| Formula | System | Theory | C-H bond length (min) [angstrom] | Largest bond length d(C–H) [angstrom] | r(C-Al) [angstrom] | Δz above the uppermost heavy atom of the adsorbate-free surface [angstrom] |
|---|---|---|---|---|---|---|
| OH-terminated α-quartz SiO₂(0001) with 9.7 OH nm⁻² as geminal silanols | C atom (bonded to 3 H and Al; one of 3 alike) of intact adsorbed AlMe3, adsorbed at a surface density of 0.70 × 10¹⁴ per cm² | r2SCAN+rVV10 | 1.09 | 1.10 | 1.98 | 1.9 |